The reaction O-H* + SiH3(NiPr2) → O-SiH3* + HNiPr2 (first ligand exchange) on dried amorphous SiO2, with strained, exposed Si and 1.4 free OH per nm² (in-plane supercell area of 1.45 nm²) was studied in HSE06-D3(BJ)//r²SCAN+rVV10 (remark: not checked against measurements; a more strongly bound state lies off this path; may bind too strongly, as part of the slab is held; one patch of a glass that a learned potential made; the gas binds more strongly elsewhere, from where a barrier would be higher), where its ΔE_ads of the pre-reaction complex (negative when bound) equals -0.94 eV.